BaSbO2Cl (Cmcm, no. 63) was studied in r²SCAN with independent particles and HSE06's gap, where its absorption coefficient at 350 nm equals 0.00 per μm.
Within r²SCAN with independent particles and HSE06's gap, Sb2O2BrCl (P-1) is found to have an absorption coefficient at 350 nm of 2.21 per μm.